DFT (r2SCAN) predicts that Hf3Se2 [I4/mmm, tetragonal] has a bulk modulus B of 53 GPa.
DFT (r2SCAN) gives a (110)-oriented G-phase Nb6Co16Ge7 surface a r2SCAN molecular adsorption energy of H2O of -0.92 eV.